DFT results

## NiCoAl3 in P3m1, No. 156, in the Al3NiPt lattice
PET-OMat-S (machine-learned potential) results
bulk modulus B: 87 GPa